DFT results

Compound  Symmetry  Case  Functional  Remark  Result
diamond cubic Si  Fd-3m  Au on Si's site next to interstitial F, in its lowest form at each charge  hybrid DFT (HSE06)  it may have changed its form  formation energy shift for q = +1 at EF = EV under -2% in-plane biaxial strain on (001), energetically preferred orientation 220 meV; formation energy shift for q = +1 at EF = EV under +2% in-plane biaxial strain on (001), energetically preferred orientation -158 meV
amorphous InGaZnO4 with an amorphous HfO2 overlayer  -  Hf atom (bonded to 6 O at 1.96 to 2.41 Å; 2.8 Å from the defect's centre; 4.6 Å into the amorphous HfO2 from the interface) at interstitial H (charge +1; 3.3 Å into the amorphous HfO2 from the interface) in a stack  PBEsol ΔSCF on HSE06 geometries  atoms' shifts narrowly missed their lab check; one small model of the interface; the frozen core made Hf's shifts 21% too large in test molecules  EB(Hf 4f, with defect) − EB(Hf 4f, same atom without defect) 0.27 eV; initial-state component of the Hf 4f CLS vs. the same atom in the defect-free cell 0.27 eV; final-state relaxation contribution to the Hf 4f BE shift vs. the same atom with no defect 0.00 eV
fluorinated wurtzite ZnO(10-10), with 11.9 F per nm²  -  surface Zn atom (bonded to 2 O and F, and to Cl of the adsorbate; 1.2 Å below the adsorbate-free surface's top heavy atom) beside reacted SiMe3Cl (split into C3H9Si (on F) and Cl (on Zn)), coverage 0.75 per nm²  HSE06 ΔSCF on r²SCAN+rVV10 geometries  its lab check passed, but had no case like this; the surface is metastable, as it has a lower form; other products may be lower  XPS chemical shift of Zn 2p3/2 from the substrate component 0.24 eV
OH⁻-mediated Si–Ge bond scission in the SiGe model cluster SiH2(GeH3)-GeH3 in water  -  no further explicit waters, etchant at 1 mol/L, an alternative to the lowest path found, direct path with no adduct  ωB97M-V/SMD//B3LYP-D4  this method missed its lab check; with so few waters the barrier may be far off; ωB97M-V's barriers for Ge and SiGe are far above those from measured etch rates  Gibbs free energy of activation ΔG‡ at 25 °C for the greatest climb from the reactants or any previously reached minimum 32.5 kJ/mol
aluminum nitride  -  oxygen–sulfur defect pair (O_N–S_N), charge +1, spin 1/2, about C1 symmetry, nucleus: Al with 2 N at 1.86 to 1.87 Å, 1 O at 1.97 Å and 1 S at 2.28 Å, with the most spin  r²SCAN on HSE06 geometries  this charge is never the stable one  net spin within the atom's Voronoi cell 0.307 electrons
Si2H6 on Mo(110) in the presence of preadsorbed acac (2.3 ligands/nm²)  -  1.75 nm² cell, acac: acetylacetonate  r²SCAN+rVV10//rev-vdW-DF2  the same calculation in rev-vdW-DF2 missed its lab check on clean surfaces; it may split as it lands; the layer has a lower arrangement that the search missed  adsorption energy, with more negative values meaning stronger binding -2.02 eV
N diffusing outward at the Mo/Si-terminated (110) surface of MoSi2 in its tetragonal form  -  initial state: most stable site 2.15–4.3 Å deep, final state: most stable subsurface site down to 2.15 Å, moving atom: the most weakly adsorbed of 3 N per cell (5.6 nm⁻²), others remain adsorbed  RPBE + harmonic transition-state theory on rescaled rev-vdW-DF2 geometries and vibrations  not checked against measurements  log₁₀(k/s⁻¹) at 200 °C 7.1; log₁₀(k/s⁻¹) at 300 °C 8.1; log₁₀(k/s⁻¹) at 400 °C 8.9
ceria (cerium(IV) oxide)  -  scandium–vacancy defect pair (Sc_Ce–Vac_O), charge +1, atom: Sc with 7 O at 2.12 to 2.27 Å, part of the defect  PBEsol ΔSCF on r²SCAN geometries  such values missed their lab check, which had only other elements  Sc 2p core-level binding energy shift relative to substitutional Sc on the Ce site in charge state -1 -0.21 eV
hydroxylated (-111) face of monoclinic-phase HfO2 bearing 2.3 terminal and 2.3 bridging OH groups per square nanometer  -  N atom (in C8H24N4Ta; bonded to 2 C and Ta; one of 3 alike) of the adsorbed product of the step O-H* + Ta(NMe2)5 → O-Ta(NMe2)4* + HNMe2, coverage = 0.76/nm2  r²SCAN ΔSCF on r²SCAN+rVV10 geometries  not checked against measurements; the product may have lower forms  N 1s binding energy shift with respect to N bonded to 2 C and Ta in gaseous pentakis(dimethylamido)tantalum, average of 5 such atoms 0.11 eV; initial-state part of the N 1s shift relative to N bonded to 2 C and Ta in gaseous Ta(NMe2)5, a mean over 5 such atoms 1.03 eV; relaxation contribution to the N 1s BE shift relative to N bonded to 2 C and Ta in the free Ta(NMe2)5 molecule, a mean over 5 such atoms -0.92 eV
amorphous InGaZnO4 with an amorphous SiO2 overlayer (model #2)  -  O atom (bonded to 1 Zn at 2.03 Å and 2 In at 2.09 to 2.10 Å; 2.6 Å from the defect's centre; 3.1 Å into the amorphous InGaZnO4 from the interface) at a Ga vacancy with added H (charge 0; 1.3 Å into the amorphous InGaZnO4 from the interface) in a stack  PBEsol ΔSCF on HSE06 geometries  atoms' shifts narrowly missed their lab check; one small model of the interface; includes a wider rearrangement of the stack; atoms move off their sites  EB(O 1s, with defect) − EB(O 1s, same atom without defect) -0.29 eV; initial-state component of the O 1s CLS vs. the same atom in the defect-free cell 0.06 eV; final-state relaxation contribution to the O 1s BE shift vs. the same atom with no defect -0.35 eV
hafnon (hafnium orthosilicate)  -  silicon–hydrogen defect pair (Si_Hf–H_i), charge 0, spin 1/2, about C1 symmetry, nucleus: O with 1 H at 0.98 Å, 1 Si at 1.64 Å and 1 Hf at 2.28 Å, 2.87 Å from the atom with the most spin  hybrid DFT (HSE06)  this charge is never the stable one  isotropic hyperfine interaction with the oxygen-17 nucleus -39.1 MHz; anisotropic ¹⁷O hyperfine coupling constant b (A∥ = a + 2b) -4.79 MHz; ¹⁷O quadrupole coupling constant -6.35 MHz; EFG asymmetry parameter η 0.86; net spin within the atom's Voronoi cell 0.026 electrons; s-projected spin magnetization within the atom's PAW sphere 0.004 electrons
a free-standing (001) film of 6 cation layers cut from polar orthorhombic (Pca21) HfO2  -  polar axis c, 1×2 cell, with 2 × (OH⁻ added on the positive face and H⁺ added on the negative face), doped with 1 Mg for Hf and 1 O vacancy per 52 Å² cell, dopants in the outermost cation layer at the polarization's negative face  PBEsol on r²SCAN+rVV10 geometries  the same calculation in r2SCAN+rVV10 missed its lab check; the doped film is only metastable with the dopants in the middle; includes a lasting rearrangement of the host with the dopants in the middle; includes a rearrangement of a face with the dopants in the middle  segregation energy relative to the film midplane, with E_seg < 0 meaning segregation is favourable -0.559 eV per Mg
AlF3  -  recoiling F atom, α-AlF3 structure, bonded to 2 Al, 176-atom cell at 0 K, kicked along [-0.81 -0.19 1 0.1], 79° from pointing at a bonded neighbour, on a line that passes 0.8 Å from the F atom 3.3 Å ahead, one trajectory after a recoil of 35.7 eV  r²SCAN molecular dynamics  -  time of maximum potential energy 75.4 fs; recoil atom displacement at peak potential energy 2.59 Å; shortest Al-Al interatomic distance in the supercell during the trajectory 2.73 Å; minimum Al–F pair separation r_min attained in the simulation box 1.29 Å; shortest F-F interatomic distance in the supercell during the trajectory 1.28 Å
a-GaZnO (Ga:Zn = 5:1)  -  O atom (bonded to 2 Ga and 1 Zn; 2.65 Å from the defect) at interstitial H (charge +1; as a hydroxyl; nearest metals Ga at 2.5 Å, Ga at 2.5 Å, Ga at 2.8 Å, Zn at 3.1 Å and Zn at 3.3 Å)  LAK on r²SCAN geometries  such values missed their lab check; a learned potential made the glass  ¹⁷O C_Q 3.82 MHz
amorphous oxide with a metal composition of In:Ga:Zn = 3:1:1  -  O atom (bonded to 2 In and 2 Ga at 1.85 to 2.45 Å), non-defective cell, melt-quench realization 5  r²SCAN with semicore states  such values missed their lab check; a learned potential made the glass; the sign means little, as η is near 1  ¹⁷O C_Q -2.93 MHz
Cl:Si0.5Ge0.5(100)-(2×1) with both atoms of every dimer singly Cl-terminated  -  surface Si atom (bonded to Cl and 2 Ge, and to F of the adsorbate; 1.2 Å below the adsorbate-free surface's top heavy atom) beside reacted F2 (split into 2 × F (on Si)), coverage = 0.82/nm2  r²SCAN on r²SCAN+rVV10 geometries  one random arrangement of the alloy; other products may be lower  Bader charge on Si in the ground state 1.78 e; atoms-in-molecules (AIM) charge on Si with the core vacancy present and its charge counted 1.22 e
gas-phase silylation MoH2(EtCp)2 + SiH4 → MoH(EtCp)2(SiH3) + H2  -  -  transition-state theory with Eckart tunneling on PBE0-D3(BJ)//ωB97X-D3(BJ)  not checked against measurements  log10 of the high-pressure-limit rate constant (cm³ molecule⁻¹ s⁻¹) at 100 °C -38.7; log10 of the high-pressure-limit rate constant (cm³ molecule⁻¹ s⁻¹) at 200 °C -33.6; log10 of the high-pressure-limit rate constant (cm³ molecule⁻¹ s⁻¹) at 300 °C -30.1; log10 of the high-pressure-limit rate constant (cm³ molecule⁻¹ s⁻¹) at 400 °C -27.7
clean β-Ga2O3(010) slab  -  surface Ga atom (bonded to 5 O; 1.7 Å below the adsorbate-free surface's top heavy atom) beside reacted ZnEt2 (split into C2H5Zn (on Ga and O) and C2H5 (on Ga)), coverage = 0.73/nm2  r²SCAN on r²SCAN+rVV10 geometries  the surface is metastable, as it has a lower form; other products may be lower  Bader charge on Ga in the ground state 1.92 e; atoms-in-molecules (AIM) charge on Ga with the core vacancy present and its charge counted 2.30 e
bare (111)-oriented gold surface  -  ordered monolayer of the thiol C6H5F9S (R-SH → RS* + ½ H2, R = 1H,1H,2H,2H-perfluorohexyl), molecular coverage 2.75 nm⁻², 1 per periodic cell  optB88-vdW on rev-vdW-DF2 geometries  this kind of calculation missed its lab check; without the metal adatoms that real thiolates bind; such changes were mostly too negative; noisy by about 0.05 eV; without the herringbone reconstruction  work function shift ΔΦ on coating -0.29 eV
the aqueous cleavage of the Si-O bond of Si(CH3)(OH)2-OSiH3 (a cluster model of a low-k organosilicate) by HF  -  6 further explicit waters, etchant at 1 mol/L, associative path  ωB97M-V/C-PCM//B3LYP-D4  this method missed its lab check  G_rel of the reactant complex (RC) at 25 °C, with the infinitely separated reactants set to zero 24.2 kJ/mol; first transition-state free energy referenced to the reactants at infinite separation (silicon–fluorine bond formation, 25 °C) 68.0 kJ/mol; free energy of the adduct intermediate relative to the isolated reactants at 25 °C 57.2 kJ/mol; Gibbs free energy ΔG at 25 °C of the second transition state, in which the Si–O bond breaks and H is transferred, referenced to infinitely separated reactants 60.6 kJ/mol; ΔG of the product complex vs. separated reactants (25 °C) 12.7 kJ/mol
anatase TiO2 (I41/amd) with a 3.12% Ce fraction on the Ti sublattice (9.1×10²⁰ cm⁻³)  -  periodically repeated neutral dopants, lattice constants fixed at the undoped r2SCAN values, no SOC  TASK on r²SCAN geometries  not checked against measurements  theoretical undoped host band gap 2.990 eV; theoretical occupied–unoccupied gap of the doped cell on the sampled k-grid 3.009 eV
Mo3Al  Pm-3n  In migration by the vacancy mechanism, on Mo's site, paired with a vacancy of Mo  optB86b-vdW on r²SCAN geometries  not checked against measurements; an upper bound; activation energies built on it missed their lab check  activation energy for migration in the [010] direction 3.95 eV; upper bound on the migration barrier for three-dimensional diffusion 4.29 eV; highest saddle-point energy for solute jumps, relative to the most stable solute–vacancy pair 2.56 eV
B≡Si3 in place of •Si≡Si3 near the (001) Si/Al2O3 interface  -  d = 0.9 Å into Si, interface 1: upper Si(001)/Al2O3  HISS  one site in one model; shallow levels aren't counted  energetically favored charge state with EF at the VBM of silicon 0.00 e; equilibrium charge state at EF = EC in Si -1 e
wurtzite GaN(0001) capacitor with short-circuited V(110) electrodes  -  8 cation monolayers thick, bcc vanadium strained to fit the film, single domain  r²SCAN+rVV10  not checked against measurements; an interface reacted; a band edge is near the Fermi level in r2SCAN+rVV10, so carriers may spill into the film  out-of-plane electric field in the film (negative when opposite to the polarization) 6.5 MV/cm